{"formula": "Li2MgGeS4", "sg": "I-4", "case": "neutral S vacancy, 32-atom cell, from the pure elements", "xc": "DFT-HSE06", "formation energy [eV]": 2.50}
{"formula": "In4GaP5", "sg": "I-4", "case": "(100) surface, 9.1 Å film", "xc": "HSE03", "electron affinity [eV]": 3.25}
{"formula": "Ga4Pt2RhBa", "sg": "R-3m, #166", "xc": "BEEF-vdW", "remark": "doubtful: it includes the strain energy of another functional's geometry", "formation energy [eV/atom]": -0.63}
{"formula": "wolframite-type TaInO4", "case": "germanium incorporated on the tantalum sublattice, site fraction 1/4", "xc": "PET-OMat-S+D3(BJ) (machine-learned potential)", "substitution energy [eV]": 6.42}
{"formula": "GaCo2Ge", "sg": "Fm-3m, #225", "case": "(110) surface, 4.0 Å thick film", "xc": "DFT-HSE06", "density of states within about 0.2 eV of the Fermi level [states/eV per atom]": 0.214, "spin polarisation near the Fermi level [%]": 49.60}
{"formula": "BaPdO3", "sg": "C2/m", "case": "(010) surface, 5.6 Å film", "xc": "r2SCAN+D3(BJ)", "calculated smallest direct gap [eV]": 1.889}
{"formula": "CsYMnBr6", "sg": "P312", "case": "(11-20) surface, 7.0 Å film", "xc": "DFT-PBEsol", "magnetic moment [μB/atom]": 0.56}
{"formula": "Al5CoIr4", "sg": "P4/mmm, #123", "case": "(101) surface, 11.6 Å thick film", "xc": "BEEF-vdW", "remark": "doubtful: it includes the strain energy of another functional's geometry", "surface energy [J/m2]": 2.86}
{"formula": "Au4Pt5", "sg": "I4/mmm, #139", "case": "(110) surface, 12.0 Å thick film", "xc": "DFT (LDA)", "density of states within about 0.2 eV of the Fermi level [states/eV per atom]": 1.024}
{"formula": "InScSe2", "sg": "R3m, #160", "case": "(11-20) surface, 9.6 Å thick film", "xc": "DFT-HSE06", "mean distance to the nearest neighbour [Å]": 2.673, "distance between the film's outermost nuclei [Å]": 8.429, "shortest distance between two atoms [Å]": 2.550}
{"formula": "TaNa2RbSe4", "sg": "I-42m, #121", "case": "bromine incorporated on the selenium sublattice, site fraction 1/16", "xc": "DFT-PBEsol", "substitution energy [eV]": 0.28}
{"formula": "UO3", "sg": "P212121", "case": "(100) surface, 13.0 Å film", "xc": "PBEsol+D4", "ionization potential [eV]": 6.82}